Simulation summary

Calculations on GeAs2Se2 glass with HSE06 (remark: a learned potential made the glass) yield a calculated band gap (tail states excluded) of 1.95 eV.
Calculations on SiON glass (41.3 at.% Si, 11.2 at.% O and 47.6 at.% N) with r²SCAN+rVV10 (remark: a learned potential made the glass) yield a dens. of 2.997 g/cc, a Young's modulus of 238 GPa, a mean number of nearest neighbours around a cation of 4.02, an average nearest-neighbor bond length of 1.725 Å and a formation energy per atom of -1.38 eV/atom.
With r²SCAN, we obtain for SiBON glass (32.4 at.% Si, 8.6 at.% B, 21.2 at.% O and 37.7 at.% N) (remark: a learned potential made the glass) a static relative permittivity εr of 6.66.
Calculations on lanthanum niobium oxide glass (La0.5Nb0.5O2) with r²SCAN with HSE06's shift (remark: a learned potential made the glass) yield a calculated optical band gap (Tauc) of 4.60 eV and a refractive index n at λ = 633 nm of 2.098.
Calculations on SiMgON glass (27.8 at.% Si, 10.8 at.% Mg, 51.6 at.% O and 9.8 at.% N) with a learned potential yield a dens. of 2.547 g/cc, an atom density of 76.49 atoms/nm³ and a mean cation co-ordination number of 4.18.
Calculations on HfZrYON glass (27.7 at.% Hf, 7.8 at.% Zr, 3.5 at.% Y, 30.5 at.% O and 30.5 at.% N) with r²SCAN (remark: a learned potential made the glass) yield a static relative permittivity εr of 26.2.
Calculations on amorphous Ta69Hf15La5Te11 oxide with r²SCAN (remark: a learned potential made the glass) yield a static relative permittivity εr of 17.9.
Calculations on amorphous Al69Zn31 oxide with r²SCAN+rVV10 (remark: a learned potential made the glass) yield a dens. of 3.793 g/cc, a Young's modulus of 127 GPa, a mean number of nearest neighbours around a cation of 4.39, an average nearest-neighbor bond length of 1.856 Å and a formation energy per atom of -2.78 eV/atom.
With r²SCAN with HSE06's shift, we obtain for zinc silicon gallium oxide glass (Zn0.71Si0.23Ga0.06O1.26) (remark: a learned potential made the glass) a refractive index n at λ = 633 nm of 1.821.
Calculations on silicon phosphorus boron zirconium oxide glass (Si0.59P0.21B0.15Zr0.05O2.03) with r²SCAN with HSE06's shift (remark: a learned potential made the glass) yield a calculated optical band gap (Tauc) of 6.35 eV and a refractive index n at λ = 633 nm of 1.504.
Calculations on Si0.071B0.5N0.429:H glass (30 at.% H, ρ = 1.649 g/cm³) with r²SCAN (remark: a learned potential made the glass) yield a static relative permittivity εr of 4.68.
Calculations on amorphous Sb40P15As10Te35 with r²SCAN+rVV10 (remark: a learned potential made the glass) yield a dens. of 5.538 g/cc, a Young's modulus of 25.5 GPa, a mean coordination number ⟨r⟩ of 2.81, an average nearest-neighbor bond length of 2.746 Å and a formation energy per atom of 0.0713 eV/atom.
Calculations on silicon potassium boron sodium oxide glass (Si0.5K0.3B0.14Na0.06O1.39) with r²SCAN with HSE06's shift (remark: a learned potential made the glass) yield a calculated optical band gap (Tauc) of 5.92 eV and a refractive index n at λ = 633 nm of 1.469.
With r²SCAN+rVV10, we obtain for SiN0.613 glass (ρ = 2.360 g/cm³) (remark: a learned potential made the glass) a Young's modulus of 146 GPa, a mean coordination number ⟨r⟩ of 3.53, an average nearest-neighbor bond length of 1.993 Å, a formation energy per atom of -0.543 eV/atom and a hydrostatic pressure of -6.8 GPa.
Calculations on amorphous B40Zr33Cu20Mo7 with r²SCAN (remark: a learned potential made the glass) yield a dens. of 6.674 g/cc, a mean coordination number ⟨r⟩ of 10.8, an average nearest-neighbor bond length of 2.611 Å and a formation energy per atom of -0.296 eV/atom.
With r²SCAN, we obtain for amorphous Sb50Se27S23 (remark: a learned potential made the glass) a static relative permittivity εr of 25.6.
With r²SCAN+rVV10, we obtain for silicon aluminum yttrium oxide glass (Si0.5Al0.35Y0.15O1.75) (remark: a learned potential made the glass) a dens. of 2.957 g/cc, a Young's modulus of 88.5 GPa, a mean number of nearest neighbours around a cation of 4.48, an average nearest-neighbor bond length of 1.835 Å and a formation energy per atom of -3.17 eV/atom.
With r²SCAN+D3, we obtain for GeS4 glass (remark: a learned potential made the glass) a formation energy per atom of -0.139 eV/atom.
With r²SCAN with HSE06's shift, we obtain for silicon potassium magnesium oxide glass (Si0.77K0.14Mg0.09O1.7) (remark: a learned potential made the glass) a calculated optical band gap (Tauc) of 6.66 eV and a refractive index n at λ = 633 nm of 1.496.
Calculations on amorphous Si95Zr5 oxynitride with 95% N with r²SCAN (remark: a learned potential made the glass) yield a static relative permittivity εr of 9.15.
With r²SCAN+rVV10, we obtain for Te-As glass (42 at.% As, balance Te) (remark: a learned potential made the glass) a dens. of 5.409 g/cc, a Young's modulus of 19.6 GPa, a mean coordination number ⟨r⟩ of 2.51 and a formation energy per atom of 0.118 eV/atom.
Calculations on amorphous H37Si30N23O10 at 2.432 g/cm³ with r²SCAN (remark: a learned potential made the glass) yield a static relative permittivity εr of 6.46.
Calculations on Se-Te-Ge glass (39 at.% Te and 11 at.% Ge, balance Se) with r²SCAN+rVV10 (remark: a learned potential made the glass) yield a dens. of 4.968 g/cc, a Young's modulus of 16.9 GPa, a mean coordination number ⟨r⟩ of 2.36, an average nearest-neighbor bond length of 2.556 Å and a formation energy per atom of 0.000124 eV/atom.
Calculations on amorphous La36Hf35Zr29 oxide with r²SCAN+rVV10 (remark: a learned potential made the glass) yield a dens. of 7.061 g/cc, a Young's modulus of 119 GPa, a mean number of nearest neighbours around a cation of 6.56, an average nearest-neighbor bond length of 2.265 Å and a formation energy per atom of -3.75 eV/atom.